At the MACE-MPA-0 (machine-learned potential) level, Fe₅Pt₂ (#12) shows a formation energy per atom of -0.1 eV/atom.

According to DFT-HSE06, Ca₂HfSb₄Zr (#10) (remark: doubtful: it includes the strain energy of another functional's geometry) has a formation energy per atom of -0.9 eV/atom.

According to DFT-PBEsol, BaCeAuTe3 (Cmcm) has a formation energy per atom of -1.2 eV/atom.

At the DFT-r2SCAN level, Ba₂CaSb₂ (#164) shows a formation energy per atom of -1.2 eV/atom.